crystal  space group  case  method  remark  result
SnO2 (P42/mnm) with I on 2.08% of the O sites (1.1×10²¹ cm⁻³)  -  periodic array of neutral dopants, at the undoped r2SCAN lattice, site symmetry m  DFT (r2SCAN)  not checked against measurements; another form is close in energy, and other methods may prefer it  average distance from I to its nearest neighbors 2.577 Å; shortest distance from I to an atom in its first coordination shell 2.522 Å; longest I nearest-neighbor bond length 2.605 Å; shift of I away from its nominal lattice site 0.66 Å; mean NN distance dNN of the replaced atom (undoped host) 2.064 Å; ⟨Δa/a⟩ expected on full cell relaxation 1.139 %
Zr diffusion along the [1-210] symmetric tilt boundary with a (10-12) boundary plane in hcp Ru  -  -  DFT (PBEsol)  the same calculation in r2SCAN missed its lab check  ΔE_sub of Zr relative to the most stable Zr state there 0.00 eV; ΔE(Zr_Ru–V_Ru) vs. the lowest-energy Zr configuration there 1.36 eV
amorphous oxide with a metal composition of In:Ga:Zn = 2:1:3  -  O atom (bonded to 1 In and 3 Zn; 3.16 Å from the defect) at interstitial H (charge +1; as a hydroxyl; nearest metals Zn at 2.3 Å, Zn at 2.5 Å, Zn at 2.5 Å, Zn at 2.6 Å and Ga at 2.8 Å)  HSE06 on r2SCAN geometries  such values missed their lab check; a learned potential made the glass  ¹⁷O quadrupole coupling C_Q (eQV_zz/h) -1.66 MHz
clean Ta(110)  -  surface Ta atom (bonded to 10 Ta, and to Cl of the adsorbate; 0.1 Å above the adsorbate-free surface's top heavy atom; one of 6 alike) beside reacted SiCl4 (split into ClSi (on Ta) and 3 × Cl (on Ta)), surface coverage 0.81 nm⁻²  RPBE ΔSCF on r2SCAN+rVV10 geometries  its lab check passed, but had no case like this; other products may be lower  EB(Ta 4f7/2) (EF = 0, calibrated to one experimental line) 22.00 eV; Ta 4f7/2 relative binding energy (substrate line set to zero) 0.43 eV
amorphous In-Ga-Zn oxide (In:Ga:Zn = 2:1:2)  -  Ga atom (bonded to 4 O; 3.80 Å from the defect) at interstitial H (charge +1; as a hydroxyl; nearest metals Zn at 2.4 Å, Zn at 2.4 Å, In at 2.5 Å, In at 2.6 Å and Ga at 2.7 Å)  DFT (r2SCAN)  not checked against measurements; a learned potential made the glass; without the cell's charged background, about 0.2 eV higher per unit of positive charge; with the core hole its sign may differ  Ga 1s binding energy shift in the initial-state approximation, relative to the Ga mean in the pristine film -0.02 eV; Ga 1s binding energy shift in the initial-state approximation, relative to the same atom without the defect 0.07 eV
MgO  Fm-3m  B on Mg's site next to Ga on Mg's site, charge 0, Cs symmetry, local vibrational mode: the 3rd highest of 3, mainly a stretch of Ga-B  DFT (r2SCAN)  its lab check passed, but had no case like this; may lie within the host's longitudinal optical band  wave number within the harmonic approximation 717 cm^-1; mode wavenumber in the harmonic approximation (defect B as B-10 rather than B-11) 724 cm^-1
a single Ir adatom at an A step (with a square microfacet) of Al(111)  -  -  DFT (PBEsol)  the same calculation in r2SCAN+rVV10 missed its lab check on barriers; the adatom is metastable, as it's lower once it enters or rearranges the surface; it may sink or react before it hops  hopping activation energy on the upper side of the step, on the terrace 0.285 eV; hopping activation energy along the base of the step 0.885 eV
AlI3* → AlI2* + I* on Br-precovered, Al-terminated Al3Ta(110) (7.2 Br/nm²)  -  lateral cell area: 1.4 nm²  harmonic transition-state theory on rev-vdW-DF2  this method missed its lab check on clean surfaces' barriers; the surface itself rearranges; the layer rearranges into a lower form than its reference; an adsorbed state may be short-lived; the layer has a lower arrangement that the search missed; counts from the reactant's rearranged layer; may include a further rebuilding of the surface; may be too fast, as any rise to the separated fragments isn't counted  200 °C forward rate constant, log10(k/s⁻¹) 3.8; 300 °C forward rate constant, log10(k/s⁻¹) 5.3; 400 °C forward rate constant, log10(k/s⁻¹) 6.3
amorphous Ga-Zn-O with Ga:Zn = 1:5  -  O atom (bonded to 1 Ga and 2 Zn; 2.85 Å from the defect) at interstitial H (charge -1; as H on metal; nearest metals Zn at 1.5 Å, Zn at 2.0 Å, Zn at 2.7 Å, Zn at 2.8 Å and Zn at 3.0 Å)  DFT (r2SCAN)  such values missed their lab check; a learned potential made the glass; usually not the lowest form at this charge  ¹⁷O quadrupole coupling C_Q (eQV_zz/h) 5.22 MHz; asymmetry parameter of the nuclear quadrupole interaction 0.30
bilayer of HfSSe (S-Hf-Se from the bottom) on HfSSe (Se-Hf-S from the bottom) in AcB CbA stacking  -  site order: bottom to top, uppercase = anion  optB86b-vdW  not checked against measurements  valence band maximum with respect to the top-surface vacuum level -5.845 eV; conduction band edge with respect to the vacuum level above the slab -5.317 eV
single interstitial B atom in a-Ni60Nb40  -  initially placed in the largest voids and relaxed, averaged over sites  RPBE on r2SCAN geometries  not checked against measurements; a learned potential made the glass  solution energy relative to bulk B -0.84 eV; E_sol at the TS of the minimum-barrier hop (vs. bulk B) 0.10 eV
HfSiO4 in non-crystalline form  -  reaction Si-O + NH3 → Si-NH2 + H-O of one molecule with one Si-O bond, at one 1.59 Å bond of the attacked SiO4 unit, selected for low transition-state energy, the leaving O bridging 1 Si and 1 Hf at an angle of 117°  transition-state theory on r2SCAN+rVV10  not checked against measurements; a learned potential made the glass; other bonds change too; includes the molecule's move from another atom, where it may react more easily; the attacked bond doesn't fully break; no tunnelling or back reaction  lg A at 25 °C (prefactor A in s⁻¹, incl. ZPVE contribution) 13.7; lg A at 400 °C (prefactor A in s⁻¹, incl. ZPVE contribution) 13.1; lg A at 900 °C (prefactor A in s⁻¹, incl. ZPVE contribution) 12.9